Task: estimate the PBEsol+DMFT result for the (110) facet of monoclinic LiMnF4 (lithium manganese fluoride) (#14) (8.5 Å film).
Answer: largest persistent d-electron local moment in the paramagnet 3.926 Bohr magnetons and largest instantaneous d-shell moment m_inst 3.976 Bohr magnetons